Calculated properties

## AcNaSe2 (R-3m, rhombohedral)
DFT-HSE06 results
calculated energy gap: 3.1 eV

## cesium vanadium trichloride (P63/mmc, hexagonal)
r²SCAN+rVV10 results
calculated energy gap: 2.6 eV

## RbGd3O4F2 (P21/m)
r²SCAN+rVV10 results
calculated energy gap: 3.7 eV

## RhSiZn (Pnma, orthorhombic), no spin
DFT-r2SCAN results
calculated energy gap: 0.0 eV

## Cs3NbSe4 (I-43m, cubic)
DFT-HSE06 results
calculated energy gap: 2.8 eV

## Hf2N2Te (I4/mmm, tetragonal)
DFT-HSE06 results
calculated energy gap: 0.2 eV

## Cl4HN (P-1, triclinic)
r²SCAN+D4 results
calculated energy gap: 2.7 eV

## C2N3Ta4U (P63mc, hexagonal)
DFT-r2SCAN results
calculated energy gap: 0.0 eV

## LiO4V3 (C2/m, monoclinic)
r²SCAN+U results
calculated energy gap: 0.2 eV

## elpasolite Rb2NaYF6 (Fm-3m)
DFT-HSE06 results
calculated energy gap: 8.8 eV

## Chevrel-phase Mo6S8Sn
DFT-r2SCAN results
calculated energy gap: 0.0 eV
lab value: band gap 0 eV (Chevrel phase, rhombohedral, a metal, no gap)

## CrFeH2O4 (Pm, monoclinic)
r²SCAN+U results
calculated energy gap: 1.6 eV

## NpCm2Si2 (P4/mbm, tetragonal)
DFT-r2SCAN results
calculated energy gap: 0.0 eV

## CsPSr (P4/nmm, tetragonal)
DFT-HSE06 results
calculated energy gap: 2.0 eV

## BeHF (C2)
DFT-HSE06 results
calculated energy gap: 7.3 eV

## cesium platinide (P63/mmc, hexagonal)
HSEsol results
calculated energy gap: 2.5 eV

## AlFeLa2O6 (P21/c, monoclinic)
r²SCAN+U results
calculated energy gap: 2.8 eV

## AlHTe (P3m1)
DFT-HSE06 results
calculated energy gap: 3.5 eV

## BaCu2S4Ti (P2, monoclinic)
DFT-HSE06 results
calculated energy gap: 2.2 eV

## hexagonal barium iodide
DFT-HSE06 results
calculated energy gap: 3.9 eV

## cubic double perovskite BiCs2I6Na
DFT-PBE results
calculated energy gap: 2.1 eV

## MgO6Sc2Si (P21/c, monoclinic)
DFT-HSE06 results
calculated energy gap: 6.6 eV

## BKO4Pt (P21/m, monoclinic)
DFT-HSE06 results
calculated energy gap: 1.9 eV

## Ba2CuLaO7Zr (I4mm, tetragonal)
DFT-r2SCAN results
calculated energy gap: 0.6 eV